Calculated properties

When K2TaSbO6 [Fm-3m, no. 225] is calculated with r²SCAN, the net magnetization is 0.0 Bohr magnetons per atom. We ran r2SCAN+rVV10 on a (3 1 0)-oriented Ca5HO4 surface [I4/m, no. 87] and found that its E_surf is 0.5 J/m². We ran a learned potential, on slabs that it relaxed and DFT didn't on YZrSb [I4/mmm, no. 139] (face: (0 0 1)) and found that its area-weighted surface energy of the Wulff shape (MLIP-relaxed slabs, no DFT relaxation) is 1.37 J/m², its area fraction of the dominant facet family in the Wulff shape (MLIP-relaxed slabs, no DFT relaxation) is 34 %, its Wulff shape flatness (MLIP-relaxed slabs, no DFT relaxation) is 1.25, its Wulff shape elongation (MLIP-relaxed slabs, no DFT relaxation) is 1, its Wulff shape sphericity (MLIP-relaxed slabs, no DFT relaxation) is 0.93 and its area fraction of {001} facets in the Wulff shape (MLIP-relaxed slabs, no DFT relaxation) is 26 %. When LiBa2NpO6 [Fm-3m, no. 225] is calculated with r2SCAN+rVV10, the net magnetization is 0.0 Bohr magnetons per atom.